Calculated properties

V2CO (I41/amd), on the lattice of Ti2CO by AM05+U => electronic DOS in a window of about ±0.2 eV centered on the Fermi energy 0.958 states/eV per atom